Relaxed structures from a DFT study of the reaction C2H5* → C2H5(g) (desorption of a radical) at a surface In atom on otherwise clean InP(110)

They can include metastable forms and reference structures, such as a clean host or a free molecule. Learned potentials proposed many of the starting structures, and made any amorphous part.

A slab (C2H17In30P30, net moment 1 μB), relaxed in r2SCAN+rVV10 with the first 24 atoms held:
79
Lattice="12.4857 0 0 0 11.7716 0 0 0 27.5" pbc="T T F"
H 0 1.01 6
H 4.162 1.01 6
H 8.324 1.01 6
H 0 6.896 6
H 4.162 6.896 6
H 8.324 6.896 6
H 2.081 3.589 6.261
H 6.243 3.589 6.261
H 10.405 3.589 6.261
H 2.081 9.475 6.261
H 6.243 9.475 6.261
H 10.405 9.475 6.261
In 0 0 7.429
In 4.162 0 7.429
In 8.324 0 7.429
P 2.081 4.414 7.429
P 6.243 4.414 7.429
P 10.405 4.414 7.429
In 0 5.886 7.429
In 4.162 5.886 7.429
In 8.324 5.886 7.429
P 2.081 10.3 7.429
P 6.243 10.3 7.429
P 10.405 10.3 7.429
P 4.164 1.386 9.536
P 8.322 1.394 9.529
P 12.484 1.386 9.536
In 2.081 2.855 9.462
In 6.241 2.868 9.481
In 10.404 2.866 9.481
P 0.001 7.288 9.524
P 4.163 7.265 9.544
P 8.324 7.275 9.536
In 6.238 8.746 9.476
In 2.094 8.751 9.482
In 10.399 8.754 9.478
P 2.083 4.325 11.547
P 6.246 4.307 11.59
P 10.403 4.308 11.596
In 4.176 5.793 11.619
In 8.32 5.794 11.591
In 12.479 5.794 11.561
P 2.088 10.18 11.606
P 6.249 10.183 11.592
P 10.397 10.201 11.586
In 0.007 11.665 11.582
In 4.17 11.667 11.584
In 8.317 11.688 11.582
In 2.103 2.848 13.643
P 12.479 7.315 13.627
P 0.007 1.397 13.664
P 4.18 1.391 13.669
P 8.295 1.415 13.655
In 10.396 2.852 13.734
P 4.166 7.206 13.72
P 8.316 7.263 13.689
In 6.213 8.733 13.735
In 10.377 8.765 13.731
In 6.217 2.938 13.776
In 2.133 8.73 13.76
In 12.35 5.448 15.288
In 0 11.26 15.306
In 4.166 11.265 15.326
In 8.317 11.289 15.301
In 8.314 5.366 15.362
P 2.17 4.506 15.579
In 4.437 5.881 15.933
P 6.27 4.119 16.011
P 10.399 4.109 15.99
P 2.079 10.034 15.974
P 6.251 10.028 15.957
P 10.395 10.04 15.957
H 3.253 7.621 17.64
C 4.156 7.021 17.768
H 4.997 7.714 17.839
H 3.221 5.42 18.916
C 4.068 6.108 18.985
H 4.968 5.5 19.103
H 3.941 6.684 19.907
